Simulation summary

## substitutional Re on the Zr site in freestanding 1T-ZrS$_{2}$ monolayer
hybrid DFT (HSE06) results
remark: such values missed their lab check
ε(+1/0) − E$_{v}$: 0.21 eV
E$_{c}$ − ε(+1/0): 1.84 eV
defect level ε(+1/0) with respect to the vacuum level: -6.90 eV
ε(0/−1) − E$_{v}$: 1.89 eV
E$_{c}$ − ε(0/−1): 0.16 eV
defect level ε(0/-1) with respect to the vacuum level: -5.21 eV

## In-substitutional Sb in freestanding ML InSe
hybrid DFT (HSE06) results
remark: such values missed their lab check
ε(0/−1) − E$_{v}$: 2.34 eV
E$_{c}$ − ε(0/−1): -0.07 eV
defect level ε(0/-1) with respect to the vacuum level: -4.10 eV
ε(−1/−2) − E$_{v}$: 2.86 eV
E$_{c}$ − ε(−1/−2): -0.59 eV
defect level ε(-1/-2) with respect to the vacuum level: -3.58 eV

## P on Mo's site in free-standing monolayer 2H-MoTe2
r2SCAN+rVV10 results
remark: such values missed their lab check
ε(−1/−2) − E$_{v}$: 1.73 eV
E$_{c}$ − ε(−1/−2): -0.55 eV
defect level ε(-1/-2) with respect to the vacuum level: -3.35 eV

## 4H-SiC (P63mc), Ag on Si's site, on the 2b site with 4 C neighbours at a mean 1.89 Å
DD-RSH-CAM results
remark: less sure for a partly filled d or f shell; a charge may not be stable
ε(+2/+1) − E$_{v}$: 0.03 eV
E$_{c}$ − ε(+2/+1): 3.31 eV

## IGZO (ZnInGaO$_{4}$) (R3m), In-site Au (AuIn)
hybrid DFT (HSE06) results
remark: spin-orbit coupling matters here, and is left out; less sure for a partly filled d or f shell; a charge may not be stable; the host's gap may be too narrow
ε(+2/+1) − E$_{v}$: 1.27 eV
E$_{c}$ − ε(+2/+1): 1.77 eV
ε(+1/0) − E$_{v}$: 1.48 eV
E$_{c}$ − ε(+1/0): 1.55 eV

## rutile tin(IV) oxide, Sn-site Ca (CaSn)
DD-RSH-CAM results
remark: the host's gap may be too wide
ε(0/−1) − E$_{v}$: 2.11 eV
E$_{c}$ − ε(0/−1): 2.03 eV
ε(−1/−2) − E$_{v}$: 2.41 eV
E$_{c}$ − ε(−1/−2): 1.73 eV

## ceria (ceric oxide), H in an interstitial position (H$_{\mathrm{i}}$)
DD-RSH-CAM results
remark: r2SCAN misplaces the host's 4f levels; the carriers may be the host's own; a charge may not be stable; not checked against measurements
ε(0/−1) − E$_{v}$: 4.69 eV
E$_{c}$ − ε(0/−1): 0.45 eV

## anatase titanium(IV) oxide (I4$_{1}$/amd), Ti-site Sn (SnTi), in its lowest form at each charge
hybrid DFT (HSE06) results
remark: not checked against measurements
ε(+1/0) − E$_{v}$: 0.60 eV
pressure dependence of the (+1/0) level above E$_{V}$, d(E$_{T}$ − E$_{V}$)/dP: -8 meV/GPa
∂(E$_{CBM}$ − ε(+1/0))/∂P: 7 meV/GPa

## one Rh interstitial in FSG (SiOF) with 7% F, mean over cells' lowest sites
HSE06 on r2SCAN geometries results
remark: not checked against measurements; the glass is a bond-switching model
ε(+2/+1) − E$_{v}$: 1.39 eV
ε(+1/0) − E$_{v}$: 4.79 eV
ε(0/−1) − E$_{v}$: 5.69 eV

## diamond cubic elemental silicon, Te-Au pair (TeSi–AuSi), net spin 2 μB at charge +1 and 1 μB at charge 0
DFT (r2SCAN) results
remark: the spin is unsure; this method missed its lab check
ε(+1/0) − E$_{v}$: 0.29 eV
E$_{c}$ − ε(+1/0): 0.48 eV

## β-gallium sesquioxide (C2/m), Ga-site Pb (PbGa), on the 4i site with 6 O neighbours at a mean 2.00 Å
hybrid DFT (HSE06) results
remark: spin-orbit coupling matters here, and is left out; the host's gap may be too narrow; this method missed its lab check
ε(+1/−1) − E$_{v}$: 3.41 eV
E$_{c}$ − ε(+1/−1): 0.82 eV

## monoclinic hafnium(IV) oxide, Li in an interstitial position (Li$_{\mathrm{i}}$), net spin 0 μB at charge +1 and 1 μB at charge 0
DFT (r2SCAN) results
remark: one charge is never the lowest (negative U); this method missed its lab check
ε(+1/0) − E$_{v}$: 4.57 eV
E$_{c}$ − ε(+1/0): 0.02 eV

## zirconium(IV) oxide (ZrO$_{2}$) (P4$_{2}$/nmc), O-site N (NO)
G0W0 from r2SCAN + r2SCAN relaxation energies results
remark: an unsure finite-size correction; the host's gap may be too narrow; not converged with the cell's size; not checked against measurements
ε(+5/+4) − E$_{v}$: 1.31 eV

## OH occupying one Se site in an unsupported 1T-phase HfSe$_{2}$ monolayer
rev-vdW-DF2 results
remark: a shallow level, mostly set by the cell's size; depends on the cell's size; one charge is never the lowest in HSE06 (negative U); such values missed their lab check
ε(+1/0) − E$_{v}$: 0.40 eV
E$_{c}$ − ε(+1/0): 0.17 eV
defect level ε(+1/0) with respect to the vacuum level: -5.29 eV

## sulfur substituting for molybdenum in a free-standing 2H Janus MoSSe single layer
dielectric-dependent range-separated hybrid r2SCAN results
remark: such values missed their lab check
ε(+1/0) − E$_{v}$: 0.54 eV
E$_{c}$ − ε(+1/0): 2.05 eV
defect level ε(+1/0) with respect to the vacuum level: -5.79 eV
ε(0/−1) − E$_{v}$: 1.67 eV
E$_{c}$ − ε(0/−1): 0.92 eV
defect level ε(0/-1) with respect to the vacuum level: -4.67 eV

## rocksalt magnesium monoxide, H in an interstitial position (H$_{\mathrm{i}}$), in its lowest form at each charge
hybrid DFT (HSE06) results
remark: not checked against measurements
ε(+1/−1) − E$_{v}$: 4.84 eV
pressure dependence of the (+1/-1) level above E$_{V}$, d(E$_{T}$ − E$_{V}$)/dP: 20 meV/GPa
∂(E$_{CBM}$ − ε(+1/-1))/∂P: 44 meV/GPa